Computed values

Calculations on a substitutional bismuth impurity at the antimony site in SbYZr (space group I4/mmm) (1 in 10) with DFT-r2SCAN yield an energy of substitution of 0.78 eV. With OFR2, we obtain for a substitutional carbon impurity at the sulfur site in 2H-tungsten(IV) sulfide (space group P6$_{3}$/mmc) (1 in 16) (remark: doubtful: it includes the strain energy of another functional's geometry) an energy of substitution of 3.59 eV. Calculations on a substitutional beryllium impurity at the nitrogen site in AgCNO (space group P2$_{1}$/m) (1 in 12) with rVV10 yield an energy of substitution of 1.71 eV. With r²SCAN+SOC, we obtain for a substitutional barium impurity at the cesium site (18-fold site) in Bi$_{2}$Cs$_{2}$Pd (space group C2/c) (1 in 12) (remark: doubtful: it includes the strain energy of another functional's geometry) an energy of substitution of -0.19 eV. With DFT-HSE06, we obtain for a substitutional gallium impurity at the tin site (5-fold site) in Ba$_{2}$BiPd$_{4}$Sn$_{3}$ (space group C222) (1 in 9) (remark: doubtful: it includes the strain energy of another functional's geometry) an energy of substitution of 0.02 eV. With DFT-r2SCAN, we obtain for a substitutional phosphorus impurity at the sulfur site (site 1 of 4) in S$_{8}$Sn$_{3}$Ta (space group P2/m) (1 in 16) (remark: doubtful: it includes the strain energy of another functional's geometry) an energy of substitution of 2.16 eV. Calculations on a substitutional manganese impurity at the chromium site in CrMo$_{3}$ (space group Pm-3n) (1 in 8) with DFT-r2SCAN (remark: doubtful) yield an energy of substitution of -0.42 eV. Calculations on S substituting for N (site 2 of 5) in In3Ga2N5 (space group Cm) (1 in 15) with DFT-r2SCAN (remark: doubtful) yield an energy of substitution of 0.49 eV. With DFT-r2SCAN, we obtain for a substitutional manganese impurity at the ruthenium site (site 1 of 2) in Ru$_{2}$TaTi (space group Cmmm) (1 in 12) an energy of substitution of 0.51 eV. Calculations on a substitutional oxygen impurity at the selenium site (site 2 of 2) in 4Hb-tantalum(IV) selenide (1 in 24) with SevenNet-0 (machine-learned potential) (remark: doubtful: it includes the strain energy of another functional's geometry) yield an energy of substitution of -2.21 eV. Calculations on a substitutional hafnium impurity at the tantalum site (site 1 of 2) in Mo$_{13}$Ta$_{3}$ (space group Amm2) (1 in 6) with MACE-MPA-0 (machine-learned potential) yield an energy of substitution of 0.22 eV. Calculations on a substitutional oxygen impurity at the nitrogen site in CNTa$_{2}$ (space group Cmc2$_{1}$) (1 in 8) with DFT-HSE06 (remark: doubtful: it includes the strain energy of another functional's geometry) yield an energy of substitution of -1.84 eV. With DFT-PBEsol, we obtain for a substitutional tellurium impurity at the copper site in stannite-type copper zinc tin selenide (1 in 8) an energy of substitution of 1.89 eV. Calculations on a substitutional iodine impurity at the tellurium site (site 1 of 2) in In$_{3}$Sc$_{2}$Te$_{6}$Y (space group C2/m) (1 in 18) with SG4 yield an energy of substitution of 0.23 eV. With DFT-r2SCAN, we obtain for a substitutional lead impurity at the tantalum site in tantalum monoarsenide (space group I4$_{1}$md) (1 in 18) an energy of substitution of 4.85 eV. Calculations on Si substituting for Ge in Sc4Ge2O (space group I4/mmm) (1 in 10) with DFT-HSE06 (remark: doubtful: the cells may differ in a second way, such as a distortion that only some of them made, so their differences needn't come from the stated change) yield an energy of substitution of 0.22 eV.